First-principles data

Compound & Space group & System & Theory & Remark & Result & experimental value \\
\hline
Co3Ga & P4/mmm & (001) surface & r2SCAN & - & surface energy 2.1 J/m2 & - \\
Sc$_{3}$Ru$_{4}$Zn$_{5}$ & P$\bar{3}$m1, no. 164 & (0001) slab & r2SCAN & - & surface energy 1.6 J/m2 & - \\
Zn$_{3}$ZrO$_{5}$ & Cmcm, no. 63 & - & r2SCAN & - & volume 10 Å³/atom & - \\
FeF$_{3}$ & P6$_{3}$22, no. 182 & - & r2SCAN+U & - & largest atomic moment 4.08 μB; magnetisation 0.00 T; lead of parallel spins over the best other order -119.1 meV per magnetic atom & FeF3 (R-3c): saturation magnetisation = 0.004 T (300 K, weak net moment of antiferromagnet); FeF3 (pyrochlore, Fd-3m): ordered moment = 3.32 μB (for Fe, neutron diffraction) \\
Pd10In7 & P-31m & - & r2SCAN & - & density 10.34 g/cm³; energy above competing phases 67 meV/atom; cohesive energy 3.92 eV/atom; states at Fermi level 0.35 per eV per atom & - \\
Cs$_{4}$Cu$_{5}$ZnHf$_{2}$F$_{24}$ & C2/m, no. 12 & - & r2SCAN+U & the magnetic order is undecided & net moment 0.0 μB/atom & - \\
SrScO$_{2}$ & P4/mmm, no. 123 & - & r2SCAN & - & volume 17 Å³/atom & - \\
AgTcO(AsO$_{4}$) & C2/c, no. 15 & - & r2SCAN & - & energy of formation -1.2 eV/atom & - \\